DFT results

Within GGA-PBEsol, tantalum tungsten arsenide (Ta2W9As) (P4/nmm) is found to have a ΔE_f of -0.07 eV per atom. silver scandium hafnium oxide (AgScHfO4) (Pmc21) was studied in r²SCAN, where its ΔE_f equals -2.97 eV per atom. Within r²SCAN, scandium indium oxide (Sc2InO) (Cmcm) is found to have a ΔE_f of -1.89 eV per atom. Sr15Cu32ScO31N (Pmm2) was studied in B3LYP, where its ΔE_f equals -1.59 eV per atom.